Simulation summary

At the r²SCAN on HSE06 geometries level, antimony on the nitrogen site (SbN) in β-N4Si3 [P63/m] (charge -1, spin 1/2, on the N site with 3 Si at a mean 1.74 Å, about Cs symmetry, nucleus: N with 3 Si at 1.68 to 1.83 Å, 1.83 Å from the atom with the most spin, mean of 2 alike) (remark: this charge is never the stable one; in a test radical the isotropic part was over 25% off the all-electron value) shows an isotropic ¹⁴N hyperfine coupling a of 61.6 MHz and an axial ¹⁴N hyperfine coupling b (A∥ = a + 2b) of 3.81 MHz.